{"compound": "MoNiAs", "space_group": "P-62m", "system": "(10-10) surface, 20.6 Å film", "method": "DFT-PBEsol", "work function [eV]": 4.31}
{"compound": "AlNiPdHf", "space_group": "P-3m1, #164", "system": "(11-20) slab, 10.4 Å film", "method": "DFT-HSE06", "work function [eV]": 4.31}
{"compound": "CuLuAs2", "space_group": "P4/nmm, #129", "system": "(100) slab, 7.6 Å film", "method": "DFT-r2SCAN", "work function [eV]": 4.18}
{"compound": "Pt2HfSi2", "space_group": "I4/mmm, #139", "system": "(100) slab, 3.9 Å film", "method": "TASK", "work function [eV]": 4.46}
{"compound": "CoRhTa4", "space_group": "P4/mcc, #124", "system": "(101) slab, 7.8 Å film", "method": "DFT-PBEsol", "work function [eV]": 4.40}
{"compound": "CuNi3Y2", "space_group": "P6_3/mmc, #194", "system": "(10-10) slab, 13.2 Å film", "method": "r2SCAN+rVV10", "work function [eV]": 3.16}
{"compound": "Ni3Ru4", "system": "(100) surface slab, about 8 Å thick ({221} on the underlying cubic axes)", "method": "TM", "work function [eV]": 4.67}
{"compound": "In2La6N", "space_group": "Fm-3m, #225", "system": "(111) slab, 5.8 Å film", "method": "DFT-PBEsol", "work function [eV]": 2.90}
{"compound": "Pt4Au", "space_group": "I4/m", "system": "(101) surface, 10.0 Å film", "method": "rev-vdW-DF2", "work function [eV]": 5.49}
{"compound": "Ba3CaMg", "space_group": "Cmcm", "system": "(001) surface, 9.3 Å film", "method": "HSEsol", "work function [eV]": 2.51}
{"compound": "ZnSiSb2", "space_group": "I-42d", "system": "(110) surface, 6.4 Å film", "method": "optB88-vdW", "remark": "doubtful", "work function [eV]": 4.83}
{"compound": "In3CuIr2Mg3", "space_group": "P-62m, #189", "system": "(10-10) slab, 19.8 Å film", "method": "HSEsol", "work function [eV]": 4.21}
{"compound": "Sn2Al2Ba", "space_group": "I4/mmm, #139", "system": "(100) slab, 9.3 Å film", "method": "TASK", "work function [eV]": 3.80}
{"compound": "MoVS4", "system": "As substituting for S (next to 2 Mo and 1 V) in a sheet, 1 in 24", "method": "DFT-HSE06", "remark": "doubtful", "work function [eV]": 6.05}
{"compound": "MoCr4", "space_group": "I4/m", "system": "(100) surface, 9.7 Å film", "method": "DFT (LDA)", "work function [eV]": 4.61}
{"compound": "Cu2AgNi", "space_group": "R3m, #160", "system": "(11-20) slab, 5.3 Å film", "method": "DFT-r2SCAN", "work function [eV]": 4.25}